Calculations on the reaction Ta(CH3)F4* + H* → TaF4* + CH4* on Al-terminated Al3Ta(110) with rev-vdW-DF2 yield a Ta-C distance in the transition state (breaking bond) of 2.43 Å, a C-H distance in the transition state (forming bond) of 1.33 Å, a magnitude of the transition state's imaginary frequency (rigid slab) of 578 cm-1, a net Bader charge on the adsorbate in the transition state of -1.82 e and a zero-point correction to the forward barrier of 0.04 eV.